Computed values

r²SCAN+D3(BJ) predicts that LaPdGe2(001) (space group Cmcm, orthorhombic) (8.8 Å film) has a γ_surf of 1.2 J m-2.
r²SCAN+rVV10 gives PdSeO3 (space group P21/m, monoclinic) a Voigt–Reuss–Hill shear modulus of 13.72 GPa, a VRH-averaged elastic modulus E of 35.91 GPa and a Hill-averaged Poisson ratio of 0.308.
HSE06 predicts that Pd4Au(001) (space group Immm, orthorhombic) (6.9 Å film) has a work function φ of 5.0 eV.
PBEsol predicts that Ti2VSi3 (space group Amm2, orthorhombic) has a bulk modulus B of 161 GPa.
r2SCAN predicts that La2GaSi5 (space group Amm2, orthorhombic) has an average DOS within approximately ±0.4 eV of the Fermi level of 0.381 states/eV per atom.
HISS predicts that Zn2SnSiAs4(100) (space group I-42m, tetragonal) (5.7 Å film) has a calculated Eg of 1.0 eV.
HSE06 gives Ge substituting for Sb (site 1 of 3) in In2Ga3AlSb6 (space group P-4m2) (1 in 12) a calculated maximum bandgap in the neighbourhood of the Fermi energy of 0.545 eV and a calculated energy separation between the highest filled and lowest empty states of 0.000 eV.
HSE06 predicts that Ca3ZnAl3Sn2(10-10) (space group P-62m, hexagonal) (6.3 Å film) (remark: doubtful: it includes the strain energy of another functional's geometry) has a γ_surf of 0.9 J m-2.
BEEF-vdW predicts that GeCr2VS6 (space group R3, rhombohedral) has a magnetic moment of 0.7 Bohr magnetons per atom.
HSE06 gives Ag2GeS3(100) (space group Imm2, orthorhombic) (7.6 Å film) an ionisation energy of 6.4 eV.
LDA gives a neutral Si-on-C antisite (site 4 of 4) in GeSiC (space group P1) (48-atom cell) an average DOS within approximately ±0.4 eV of the Fermi level of 0.136 states/eV per atom.
PBEsol gives YCu3Ga2(10-10) (space group P63/mmc, hexagonal) (7.1 Å film) a work function φ of 4.3 eV.
r²SCAN-L predicts that substitutional Tc on the Mn site in RbMnO4 (space group Pnma, orthorhombic) (1 in 4) has a substitution energy E_sub of -1.3 eV.
HSE06 gives Zr2Co2Sn(110) (space group Cmmm, orthorhombic) (3.7 Å film) a calculated Eg of 0.0 eV.
HSE06+D3(BJ) predicts that neutral C at an interstitial site in TiTe (space group P4/nmm, tetragonal) (32-atom cell, Ti-rich) (remark: doubtful: it includes the strain energy of another functional's geometry) has an E_form of 1.8 eV.
PBEsol gives NbCo3 (space group R-3m, rhombohedral) a bulk modulus B of 264 GPa.
r²SCAN+rVV10 gives Co3B(100) (space group Pnma, orthorhombic) (5.1 Å film) a magnetic moment of 1.2 Bohr magnetons per atom.
HSE06 gives substitutional Pb on the Ge site in BaSrGeSe4 (space group P21/m, monoclinic) (1 in 4) a calculated maximum bandgap in the neighbourhood of the Fermi energy of 1.800 eV and a calculated energy separation between the highest filled and lowest empty states of 1.800 eV.
LDA gives the (010) surface of SrCaGa2 (space group Amm2) (6.2 Å film) a calculated Eg of 0.0 eV.
LDA gives Ge3Si4C3 (space group Cm, monoclinic) a calculated Eg of 0.0 eV.
PBEsol gives BaVN3(100) (space group Cmcm, orthorhombic) (8.5 Å film) (remark: doubtful: the cells may differ in a second way, such as a distortion that only some of them made, so their differences needn't come from the stated change) a work function φ of 3.6 eV.
SevenNet-0 (machine-learned potential) gives Ni substituting for Ir in Ir3Sn7 (space group Im-3m) (1 in 12) a substitution energy E_sub of 0.3 eV.
PBEsol predicts that TaPt(001) (space group Pmma, orthorhombic) (9.9 Å film) has a work function φ of 4.2 eV.
r2SCAN gives a neutral As-site vacancy (site 1 of 4) in In2GaAs2Sb (space group Pmm2, orthorhombic) (24-atom cell, from the pure elements) an E_form of 2.7 eV.